DFT results

When cubic SrHfO3 (space group Pm-3m) is calculated with r2SCAN, the computed E_gap is 4.3 eV. In the lab, it shows a band gap of 6.1 eV (cubic perovskite).
We ran r2SCAN on AgBa4NiO8 (space group #65) (uniaxial strain ∥ [100]: +2%, transverse dimensions constant) and found that its computed E_gap is 0.0 eV.